Calculated properties

NiAs-type chromium monoantimonide(11-20) surface, t_film = 8.0 Å by DFT-PBEsol → electronic DOS in a window of about ±0.4 eV centered on the Fermi energy 0.634 states/eV per atom, spin polarization near E_F 41.71 %, highest spin magnetic moment among all atomic sites 3.291 μ_B
In2AlN2P (P3m1), Ge substituting for P (next to 3 Al and 1 In), 1 in 6 by DFT (LDA) → electronic DOS in a window of about ±0.4 eV centered on the Fermi energy 0.125 states/eV per atom
orthorhombic W2MoGe2Si4 (Fmm2), neutral antisite Ge on the Si sublattice (next to 4 Ge, 1 Mo, 1 Si and 4 W), supercell size: 27 atoms by optB86b-vdW → electronic DOS in a window of about ±0.4 eV centered on the Fermi energy 0.165 states/eV per atom
trigonal Nb6C2N (P312) by optB88-vdW → electronic DOS in a window of about ±0.4 eV centered on the Fermi energy 0.433 states/eV per atom, excess enthalpy over a mechanical mixture of P-31m Nb2N and P-31m Nb2C -10.79 meV atom⁻¹